Calculated properties

isolated system of one neutral carbon atom and one neutral cesium atom, lowest electronic state found, head-on collision, vs. center-of-mass energy | scalar-relativistic PBE0 (remark: not checked against measurements) | classical turning point at 1000 eV: 0.4405 Å | classical turning point at 3000 eV: 0.2785 Å
isolated system of one neutral technetium atom and one neutral antimony atom, lowest electronic state found, head-on collision, vs. center-of-mass energy | scalar-relativistic MP2 (remark: not checked against measurements; less sure, as one determinant describes the pair poorly) | classical turning point at 30 eV: 1.501 Å